Calculated properties

Q: What does r2SCAN on HSE06 geometries give for a carbon–carbon defect pair (CN–CN) in h-boron nitride (P63/mmc, no. 194) (at the measured lattice, charge +1, spin 1/2, about C2v symmetry, nucleus: B with 1 N at 1.42 Å and 2 C at 1.51 Å, 1.51 Å from the atom with the most spin)?
A: The CQ(¹¹B) is 4.36 MHz and the Voronoi spin population of the atom is 0.043 electrons.

Q: What does r2SCAN on HSE06 geometries give for B on Mg's site next to a vacancy of Mg in MgO (Fm-3m) (charge 0, spin 1/2, about Cs symmetry, nucleus: B with 3 O at 1.39 to 1.45 Å and 2 Mg at 2.40 Å, part of the defect, 3.34 Å from the atom with the most spin) (remark: HSE06, which gave the structure, may spread the hole too far)?
A: The CQ(¹¹B) is 3.43 MHz and the Voronoi spin population of the atom is -0.001 electrons.